According to LDA, anatase TiO2:Hf (4 Hf_Ti per 8 f.u.) (SQS, no configurational averaging, zero stress, space group: P21, axes: ideal anatase cell, a ≤ b) (remark: the same calculation in r2SCAN+rVV10 missed its lab check; the cell is polar, so this may be a frozen ferroelectric's response) has a soft-mode frequency along a of 29 cm-1, a soft-mode frequency along b of 29 cm-1, a soft-mode frequency along c of 346 cm-1, a soft-mode share of the ionic permittivity along a of 0.16, a soft-mode share of the ionic permittivity along b of 0.16 and a soft-mode share of the ionic permittivity along c of 0.24.